Formula  System  Method  Remark  Result
Ru(PF3)5 adsorbed on Ru(0001) precovered with 5.7 CO per nm²  1.59 nm² cell  rev-vdW-DF2  this method missed its lab check on clean surfaces  adsorption energy ΔE_ads (exothermic negative) -0.62 eV; ΔE_ads relative to the clean surface (positive = weaker adsorption) -0.12 eV
SiHMe3 adsorbed on GaN(0001), with OH on three in four of the top Ga atoms and H2O on the rest  coverage 0.95 per nm², intact  rev-vdW-DF2//r2SCAN+rVV10  not checked against measurements; the slab has an unscreened polarization field; the surface is metastable, as it has a lower form  adsorbate binding energy Eb (more negative = stronger binding) -0.30 eV
Si2H6 on clean Cu(100)  coverage 0.99 per nm², intact  r2SCAN+rVV10  this method missed its lab check; at best metastable, as a reacted form is lower in r2SCAN+rVV10  adsorbate binding energy Eb (more negative = stronger binding) -1.24 eV
W(CO)6 on Si(111) terminated by one CH3 group per surface Si atom  coverage 0.87 per nm², intact  HSE06-D3//r2SCAN+rVV10  not checked against measurements  adsorbate binding energy Eb (more negative = stronger binding) -0.38 eV
SiH(NMe2)3 adsorbed on 4H-SiC(0001), with one H on each top Si atom  coverage 1.02 per nm², intact  HSE06-D3//r2SCAN+rVV10  not checked against measurements  adsorbate binding energy Eb (more negative = stronger binding) -0.65 eV
AlMe2(OiPr) adsorbed on Ge(100)-(2×1), with one OH and one H on each dimer, and every OH on the same side of the row  coverage 0.78 per nm², intact  RPBE-D3//r2SCAN+rVV10  not checked against measurements; counts from the monomer, though the vapour can be largely dimers  adsorbate binding energy Eb (more negative = stronger binding) -1.58 eV
clean AlN(10-10) with adsorbed WCl5  coverage 1.08 per nm², intact  HSE06-D3//r2SCAN+rVV10  not checked against measurements; at best metastable, as a reacted form is lower in r2SCAN+rVV10  adsorbate binding energy Eb (more negative = stronger binding) -6.21 eV
MoO2(acac)2 adsorbed on Mo(321) precovered with 5.4 CH3 per nm²  1.67 nm² cell, acac: acetylacetonate  RPBE//rev-vdW-DF2  the same calculation in rev-vdW-DF2 missed its lab check on clean surfaces; the layer rearranges into a higher form than its reference, and a lower one may exist; the search may have missed a lower arrangement of the layer  adsorption energy ΔE_ads (exothermic negative) -0.05 eV
AlH3(N(CH3)3) adsorbed on Al/Sc-terminated Al3Sc(111) precovered with 7.7 Br per nm²  1.16 nm² cell  RPBE//rev-vdW-DF2  the same calculation in rev-vdW-DF2 missed its lab check on clean surfaces; an adsorbed state may be short-lived; only a state on top of the layer, and a chemisorbed one may have been missed; it may split as it lands  adsorption energy ΔE_ads (exothermic negative) 0.15 eV
TaI5 adsorbed on I-precovered (5.7 nm⁻²) Al-terminated Al3Ta(110)  1.4 nm² cell  rev-vdW-DF2  this method missed its lab check on clean surfaces  adsorption energy ΔE_ads (exothermic negative) -0.69 eV
SiH2(NEt2)2 adsorbed on bare GaAs(110)  coverage 0.55 per nm², intact  RPBE-D3//r2SCAN+rVV10  the same calculation in r2SCAN+rVV10 missed its lab check  adsorbate binding energy Eb (more negative = stronger binding) -0.74 eV
TiF4 adsorbed on Al-terminated Al3Ti(110) precovered with 17.1 Al per nm²  1.4 nm² cell  optB88-vdW//rev-vdW-DF2  the same calculation in rev-vdW-DF2 missed its lab check on clean surfaces  adsorption energy ΔE_ads (exothermic negative) -0.58 eV
Ir(acac)(CO)2 adsorbed on Ir(211) precovered with 7.7 CO per nm²  1.82 nm² cell, acac: acetylacetonate  r2SCAN+rVV10//rev-vdW-DF2  the same calculation in rev-vdW-DF2 missed its lab check on clean surfaces; an adsorbed state may be short-lived; it may split as it lands  adsorption energy ΔE_ads (exothermic negative) -2.75 eV; ΔE_ads relative to the clean surface (positive = weaker adsorption) 2.35 eV
Al(Me-amd)Cl2 adsorbed on Al/Cu-terminated θ-CuAl2(101)  Me-amd: N,N'-dimethylacetamidinate  RPBE//rev-vdW-DF2  the same calculation in rev-vdW-DF2 missed its lab check; some starts fell apart, so it may be short-lived  adsorption energy ΔE_ads (exothermic negative) -0.08 eV; formation energy (reference states: Al(s), CH4(g), NH3(g), HCl(g), H2(g)) 1.93 eV
O3 on a fluorinated bixbyite In2O3(111) slab with 10.1 surface F per nm²  coverage 0.56 per nm², intact  ωB97M-V//r2SCAN+rVV10  not checked against measurements; one of several forms of this termination  adsorbate binding energy Eb (more negative = stronger binding) -0.51 eV
trifluoroacetylacetone (enol) adsorbed on bare monoclinic ZrO2(-111)  coverage 0.75 per nm², intact  RPBE-D3//r2SCAN+rVV10  not checked against measurements; at best metastable, as a reacted form is lower in r2SCAN+rVV10  adsorbate binding energy Eb (more negative = stronger binding) -1.31 eV
Mo(CO)6/α-cristobalite SiO2(101) with 4.9 F nm⁻²  coverage 0.61 per nm², intact  RPBE-D3//r2SCAN+rVV10  not checked against measurements  adsorbate binding energy Eb (more negative = stronger binding) -0.44 eV
Co(CO)3(NO) adsorbed on Si-terminated CoSi2(111) precovered with 5.4 N per nm²  1.12 nm² cell  RPBE//rev-vdW-DF2  the same calculation in rev-vdW-DF2 missed its lab check on clean surfaces; the surface itself rearranges; the layer rearranges into a higher form than its reference, and a lower one may exist; the layer has a lower arrangement that the search missed; may include a further rebuilding of the surface; the layer is metastable  adsorption energy ΔE_ads (exothermic negative) -0.17 eV
CH4 adsorbed on Ru/Si-terminated CsCl-type RuSi(110) precovered with 8.2 CH3 per nm²  0.97 nm² cell  r2SCAN+rVV10//rev-vdW-DF2  the same calculation in rev-vdW-DF2 missed its lab check on clean surfaces; the surface itself rearranges  adsorption energy ΔE_ads (exothermic negative) -0.15 eV; ΔE_ads relative to the clean surface (positive = weaker adsorption) 0.01 eV
H2 adsorbed on bare Pd(111)  coverage 0.95 per nm², intact  r2SCAN+rVV10  this method missed its lab check; at best metastable, as a reacted form is lower in r2SCAN+rVV10  adsorbate binding energy Eb (more negative = stronger binding) -0.38 eV
Al(CH3CH(CH2)CH3)3 adsorbed on Al/Cu-terminated η2-CuAl(001) (axes b < c < a)  -  RPBE//rev-vdW-DF2  the same calculation in rev-vdW-DF2 missed its lab check; a pose with a barely broken bond is lower; some starts fell apart, so it may be short-lived  adsorption energy ΔE_ads (exothermic negative) 0.16 eV; formation energy, ΔE_form, using solid Al, CH4 gas and H2 gas as references 9.81 eV
WOCl4 on tetragonal WSi2(112), Si-terminated, precovered with N(CH3)2 (3.2 nm⁻²)  1.24 nm² cell  rev-vdW-DF2  this method missed its lab check on clean surfaces  adsorption energy ΔE_ads (exothermic negative) -2.20 eV
Rh(EtCp)(cod) adsorbed on Rh(100)  cod: 1,5-cyclooctadiene  optB88-vdW//rev-vdW-DF2  the same calculation in rev-vdW-DF2 missed its lab check; an adsorbed state has a lower form, perhaps behind a barrier  adsorption energy ΔE_ads (exothermic negative) -1.99 eV; formation energy, ΔE_form, using solid Rh, CH4 gas and H2 gas as references 13.00 eV
EtSH adsorbed on hydroxylated α-Al2O3(0001), with 5.1 terminal OH and 5.1 bridging OH per nm²  coverage 0.73 per nm², intact  rev-vdW-DF2//r2SCAN+rVV10  not checked against measurements  adsorbate binding energy Eb (more negative = stronger binding) -0.60 eV